Task: estimate the PBEsol ΔSCF on r2SCAN+rVV10 geometries result for a P atom (in C4H10O3P; bonded to 3 O and C) of reacted BuPO3H2 (split into C4H10O3P (on Si) and H (on O)) on dried amorphous SiO2, with strained, exposed Si and 1.4 free OH per nm² (coverage 0.69 per nm²) (remark: not checked against measurements; one small patch, and a learned potential made the glass; the surface is metastable, as it has a lower form; other products may be lower).
Answer: core-level P 2p3/2 binding-energy shift (relative to P bonded to 3 O and C in gaseous BuPO3H2) 0.36 eV